| Crystal | Symmetry | Functional | K$_0$ [GPa] |
|---|---|---|---|
| Tl$_3$AsSeS$_2$ | Cm, No. 8 | DFT (PBEsol) | 25 |
| GaAl4P5 | I-4 | GFN1-xTB (tight binding) | 64 |
| CoNiGeSi | P2$_1$/m, No. 11 | MACE-MPA-0 (machine-learned potential) | 162 |
| Mg$_2$CdHgI$_8$ | Pm, No. 6 | PET-MAD-S 1.6+D3(BJ) (machine-learned potential) | 13 |
| RbAg$_2$I$_3$ | Cmcm, No. 63 | DFT (PBEsol) | 13 |
| Li$_4$SiGeO$_6$ | Cm, No. 8 | rigid-ion Morse (force field) | 71 |
| SnGeSi$_2$O$_8$ | Pmmm, No. 47 | SevenNet-0 (machine-learned potential) | 236 |
| Ga4SbAs2P | P-42m | PET-OMat-S (machine-learned potential) | 57 |
| ordered In$_{0.4}$Ga$_{0.6}$As | C2, No. 5 | DFT (PBEsol) | 60 |
| InGa$_2$Al$_3$As$_5$P | Cm, No. 8 | MACE-MPA-0+D3(BJ) (machine-learned potential) | 80 |
| AlGa$_5$P$_3$As$_3$ | Cm, No. 8 | DFT (PBEsol) | 77 |
| ordered InP$_{0.5}$Sb$_{0.5}$ | R3m, No. 160 | SevenNet-l3i5 (machine-learned potential) | 43 |
| B$_6$AsN$_5$ | P31m, No. 157 | GFN1-xTB (tight binding) | 312 |
| ordered Sn$_{0.25}$Si$_{0.75}$O$_2$ | C2, No. 5 | r2SCAN meta-GGA | 13 |
| WMoO6 | Pm | rVV10 | 65 |
| TiSiO$_4$ (titanium orthosilicate) | Cmmm, No. 65 | rigid-ion Morse (force field) | 268 |